GeH$_{4}$ (space group C2/c) | LDA (remark: doubtful: it relaxed to a cell whose proportions differ from the given one's by over 8%) | ΔE (vs. P212121 phase): 115.6 meV atom⁻¹